Computed values

At the DFT-PBEsol level, NbVO5 [Cm] (at 4 GPa) shows a maximum distance from O to its first-shell neighbors of 2.160 Å and a volume change of -2.796 %.
According to DFT-PBE, W3MoO12 [Pmm2] (+2.4% uniaxial strain along [010]) has a maximum distance from O to its first-shell neighbors of 1.922 Å and an average transverse strain of -0.917 %.
According to DFT-PBEsol, CuMnO2 [P-1] (under 2.5 GPa pressure) has a maximum distance from O to its first-shell neighbors of 1.923 Å and a volume change of -2.259 %.
According to DFT-r2SCAN, Zn2As2O7 (zinc pyroarsenate) [C2/m] (biaxially strained by -1% in the (010) plane) has a maximum distance from O to its first-shell neighbors of 1.714 Å and an out-of-plane strain normal to (010) of 1.217 %.
According to DFT-PBEsol, Sn2GeSiO8 [Cmmm] (biaxially strained by -1% in the (010) plane) has a maximum distance from O to its first-shell neighbors of 2.082 Å and an out-of-plane strain normal to (010) of 0.250 %.
At the DFT-PBE level, TiSiO4 (titanium orthosilicate) [Cmmm] (biaxially strained by -0.8% in the (010) plane) shows a maximum distance from O to its first-shell neighbors of 2.021 Å and an out-of-plane strain normal to (010) of 0.147 %.
At the DFT-PBEsol level, BaPbZr2O6 [Amm2] (biaxially strained by +1.2% in the (001) plane) shows a maximum distance from O to its first-shell neighbors of 2.182 Å and an out-of-plane strain normal to (001) of -0.905 %.
According to DFT-PBE, Ta2O5 (tantala) [Cmmm] (+3% strain applied along the [001] axis) has a maximum distance from O to its first-shell neighbors of 2.221 Å and an average transverse strain of -0.186 %.